Computed values

* Pt(111) with a terrace F coverage of 8.4 nm⁻², etch step *PtF4 + *F → PtF5(g) (the Pt is an adatom, and takes F from the terrace), 1.07 nm² cell: r²SCAN+rVV10 (remark: its electronic state is in doubt) q_Bader(F, reacting atom) at the TS -0.53 e
* CaF2 (111) surface, ligand transfer F* + AlCl(CH3)2 → Cl* + AlF(CH3)2, which hands Cl to a top Ca atom (originally bonded to 7 F), 1.52 nm² cell: r²SCAN+rVV10 q_Bader(F, reacting atom) at the TS -0.90 e, q_Bader(Al, reacting atom) at the TS 2.44 e, q_Bader(Cl, reacting atom) at the TS -0.85 e